Formula  System  Functional  Remark  Result
reaction Ir(C2H4)2(acac)* → Ir(C2H4)(acac)* + C2H4* on Ir(111) precovered with 23.0 B per nm²  1.61 nm² cell, acac: acetylacetonate  r²SCAN+rVV10//rev-vdW-DF2  the same calculation in rev-vdW-DF2 missed its lab check on clean surfaces' barriers; the layer has a lower arrangement that the search missed; the search may have missed a lower arrangement of the layer; DFT didn't follow the whole path  activation barrier from the adsorbed reactant 1.11 eV; energy of the transition state relative to the gas-phase reactant -1.83 eV
reaction Cu(P(CH3)3)(Cp)* → Cu(cyclo[CCHCHCHCH])(P(CH3)3)* + H* on Al/Cu-terminated η2-CuAl(001) (axes b < c < a)  -  r²SCAN+rVV10//rev-vdW-DF2  the same calculation in rev-vdW-DF2 missed its lab check  activation barrier from the adsorbed reactant 1.16 eV; energy of the transition state relative to the gas-phase reactant -0.88 eV
the reaction AlH(CH2CHCH2)* → Al(CH2CHCH2)* + H* on Al-terminated NiAl(100)  -  optB88-vdW//rev-vdW-DF2  the same calculation in rev-vdW-DF2 missed its lab check  activation barrier from the adsorbed reactant 0.47 eV
acetylacetonate-loss step Al(C5H7O2)(CH3)* → Al(CH3)* + C5H7O2* on RuAl(110) (mixed Al/Ru termination)  acac: acetylacetonate  r²SCAN+rVV10//rev-vdW-DF2  the same calculation in rev-vdW-DF2 missed its lab check; DFT didn't follow the whole path; the slab's lower magnetic state isn't used  activation barrier from the adsorbed reactant 0.82 eV
reaction Cu(dmap)2* → Cu(CH3N(CH3)CH2CH(CH2)O)(dmap)* + H* on Al-terminated θ-CuAl2(001) precovered with 1.6 dmap per nm²  1.83 nm² cell, dmap: 1-dimethylamino-2-propoxide  optB88-vdW//rev-vdW-DF2  the same calculation in rev-vdW-DF2 missed its lab check on clean surfaces' barriers; the layer rearranges into a higher form than its reference, and a lower one may exist; the surface itself rearranges  activation barrier from the adsorbed reactant 2.06 eV
H loss from Si2H6* to give SiH3SiH2* and H* on the Si-terminated (112) facet of tetragonal-phase MoSi2 already carrying 8.1 Cl adatoms per nm²  1.24 nm² of surface per periodic cell  optB88-vdW//rev-vdW-DF2  the same calculation in rev-vdW-DF2 missed its lab check on clean surfaces' barriers; the surface itself rearranges; the layer has a lower arrangement that the search missed; the saddle has no imaginary mode on a rigid slab; the layer rearranges into a higher form than its reference, and a lower one may exist; may include a further rebuilding of the surface  activation barrier from the adsorbed reactant 0.93 eV
reaction Hf(N(CH3)2)Cp(NH)* → Hf(HN(CH3)2)CpN* on Hf/N-terminated HfN(100)  -  r²SCAN+rVV10//rev-vdW-DF2  the same calculation in rev-vdW-DF2 missed its lab check  activation barrier from the adsorbed reactant 2.88 eV
SiHCl3* dissociation into SiCl3* and H* on Si-terminated TaSi2(10-12) with 17.7 preadsorbed Ta atoms per nm²  1.53 nm² of surface per periodic cell  rev-vdW-DF2  this method missed its lab check on clean surfaces' barriers; an adsorbed state may be short-lived; it may split as it lands; the layer has a lower arrangement that the search missed; the surface itself rearranges; the path may rise further; only an estimate, as no saddle converged  activation barrier from the adsorbed reactant 0.28 eV
reaction SiCH3* → CH3* + Si* on Si-terminated NiSi2(111) precovered with 5.2 CH3 per nm²  1.15 nm² of surface per periodic cell  optB88-vdW//rev-vdW-DF2  the same calculation in rev-vdW-DF2 missed its lab check on clean surfaces' barriers  activation barrier from the adsorbed reactant 1.05 eV; reverse activation barrier from the separately adsorbed products 1.30 eV; energy of the transition state less that on the clean surface, both relative to the gas 0.16 eV
Al(CH3)Cl* → Al(CH3)* + Cl* on the Al-terminated Ni2Al3(10-11) surface  -  rev-vdW-DF2  this method missed its lab check  activation barrier from the adsorbed reactant 0.03 eV
Cp(ads) → cyclo[CCHCHCHCH](ads) + H(ads) on the Si-terminated (110) surface of Mo5Si3  -  rev-vdW-DF2  this method missed its lab check  activation barrier from the adsorbed reactant 0.71 eV
the reaction HCOOH* → HCOO* + H* on Rh(111) precovered with 1.3 hfac per nm²  1.57 nm² cell, hfac: hexafluoroacetylacetonate  optB88-vdW//rev-vdW-DF2  the same calculation in rev-vdW-DF2 missed its lab check on clean surfaces' barriers  activation barrier from the adsorbed reactant 0.49 eV; reverse activation barrier from the separately adsorbed products 1.04 eV
the reaction RuF5* → RuF4* + F* on Ru(0001) precovered with 11.8 H per nm²  1.02 nm² cell  rev-vdW-DF2  this method missed its lab check on clean surfaces' barriers  activation barrier from the adsorbed reactant 0.40 eV; energy of the transition state relative to the gas-phase reactant -2.71 eV; energy of the transition state less that on the clean surface, both relative to the gas 1.43 eV
SiH2I2* dissociation to SiHI2* + H* on the (10-12) face of Si-terminated NbSi2 carrying 7.8 CH3 per nm²  1.53 nm² of surface per periodic cell  RPBE//rev-vdW-DF2  the surface itself rearranges; an adsorbed state may be short-lived; it may split as it lands; the layer rearranges into a higher form than its reference, and a lower one may exist; may include a further rebuilding of the surface; the reactant is unbound in this method, so this means little  activation barrier from the adsorbed reactant 2.21 eV
Ni(CO)4* → Ni(CO)3* + CO* step on a mixed Ni/Si-terminated NiSi(111) slab carrying 3.5 co-adsorbed CH3 per nm²  1.16 nm² of surface per periodic cell  RPBE//rev-vdW-DF2  the layer rearranges into a higher form than its reference, and a lower one may exist; the reactant is unbound in this method, so this means little  activation barrier from the adsorbed reactant 1.33 eV
Si3H8* → SiH3SiH2SiH2* + H* on Si-terminated C54-TiSi2(111) with preadsorbed CH3 at 10.3 nm⁻²  1.36 nm² of surface per periodic cell  RPBE//rev-vdW-DF2  the surface itself rearranges; it may split as it lands; the layer has a lower arrangement that the search missed; the layer rearranges into a lower form than its reference; may include a further rebuilding of the surface; the barrier may be too low, as DFT didn't follow the whole path; the reactant is unbound in this method, so this means little  activation barrier from the adsorbed reactant 2.13 eV